With TASK, we obtain for an O vacancy with added N near the interface of amorphous HfO2 on amorphous InGaZn4O7 (2.7 Å into the amorphous InGaZn4O7 from interface 1) (remark: one site in one model; shallow levels aren't counted; includes a wider rearrangement of the stack) a stable charge with the Fermi level at the VBM of amorphous InGaZn4O7 of 3 e and a stable charge with the Fermi level at the CBM of amorphous InGaZn4O7 of -1 e.